DFT results

HgGa4Sb4Te (R3m) | derived from HSE06 and from an estimate of the branch point (r²SCAN+rVV10) | shifted branch-point energy relative to the conduction band minimum: -0.495 eV
MgZn4Se5 (P3m1) | derived from HSE06 and from an estimate of the branch point (r²SCAN) | shifted branch-point energy relative to the conduction band minimum: -0.947 eV
monoclinic Ga2MgGeO6 (P21/c, monoclinic) | derived from HSE06 and from an estimate of the branch point (r²SCAN) | shifted branch-point energy relative to the conduction band minimum: -0.695 eV
Mg2TeSe (R3m) | derived from HSE06 and from an estimate of the branch point (r²SCAN+rVV10) | shifted branch-point energy relative to the conduction band minimum: -1.066 eV
tetragonal ZnCdGe2P4 (I-4, tetragonal) | derived from HSE06 and from an estimate of the branch point (r²SCAN) | shifted branch-point energy relative to the conduction band minimum: -1.363 eV
orthorhombic Sn2Mg3O7 (Cmc21, orthorhombic) | derived from HSE06 and from an estimate of the branch point (r²SCAN) | shifted branch-point energy relative to the conduction band minimum: -0.129 eV
tetragonal HgMgSe2 (I-42d, tetragonal) | derived from HSE06 and from an estimate of the branch point (r²SCAN) | shifted branch-point energy relative to the conduction band minimum: -0.079 eV
tetragonal In2MgGeN4 (I-42m, tetragonal) | derived from HSE06 and from an estimate of the branch point (r²SCAN) | shifted branch-point energy relative to the conduction band minimum: 0.109 eV
monoclinic Ga4SiO8 (C2/m, monoclinic) | derived from HSE06 and from an estimate of the branch point (r²SCAN) | shifted branch-point energy relative to the conduction band minimum: -0.984 eV